Calculated properties

| crystal | case | method | remark | quadrupole coupling C_Q of ¹⁷O [MHz] |
|---|---|---|---|---|
| amorphous InGaZnO4 (a-InGaZnO4) | O atom (bonded to 2 In and 1 Zn; 3.22 Å from the defect) at an O vacancy holding one H (charge +1; as H on metal; the missing O was bonded to 2 In, 1 Ga and 1 Zn; nearest metals Ga at 1.7 Å, In at 2.4 Å, Zn at 2.6 Å, In at 2.8 Å and Zn at 3.2 Å) | HSE06 on r²SCAN geometries | such values missed their lab check; a learned potential made the glass | 6.05 |